Simulation summary

* HBO2 (space group P1): r²SCAN low-frequency dielectric constant 6.3 [measured: HBO2 (HBO2-II, P21/c): static permittivity 4.21 (ceramic, 94.7% dense, cold sintered, microwave frequency)]